{"formula": "hydroxylated monoclinic HfO2(-111), with 2.3 terminal OH, 2.3 bridging OH and 2.3 H2O per nm²", "case": "C atom (in C5HF6O2; bonded to O and 2 C; one of 2 alike) of reacted hexafluoroacetylacetone (enol) (split into C5HF6O2 (on Hf) and H (on O)), coverage 0.76 per nm²", "xc": "r2SCAN ΔSCF on r2SCAN+rVV10 geometries", "remark": "its lab check passed, but had no case like this; other products may be lower; less sure, as electrons probably drifted into a level that the hole pulls down", "BE(C 1s) relative to E_vac of the surface prior to adsorption (single-line experimental calibration) [eV]": 292.44}
{"formula": "hydroxylated α-quartz SiO2(10-10) with 7.6 vicinal silanol groups per nm²", "case": "C atom (in C5H16NSi, which has no bond to the surface; bonded to 3 H and Si; C-Si 1.86 Å) of reacted SiMe3(NMe2) (turned into C5H16NSi (with H from the slab, with no bond to the surface)), adsorption density 0.76 nm⁻²", "xc": "r2SCAN ΔSCF on r2SCAN+rVV10 geometries", "remark": "its lab check passed, but had no case like this; other products may be lower", "BE(C 1s) relative to E_vac of the surface prior to adsorption (single-line experimental calibration) [eV]": 291.00}